Computed values

(101) face of alpha-cristobalite SiO2 carrying 4.9 hydroxyls per square nanometre as single silanols, C atom (in C13H17HfO; bonded to 3 H and O) of the adsorbed product of the step O-H* + Hf(MeCp)2Me(OMe) → O-Hf(MeCp)2(OMe)* + CH4, θ = 0.61 nm⁻²
functional: PBEsol ΔSCF on r²SCAN+rVV10 geometries
remark: not checked against measurements; the product may have lower forms
core-level C 1s binding-energy shift (relative to C bonded to 3 H and O in gaseous Hf(MeCp)2Me(OMe)): 0.22 eV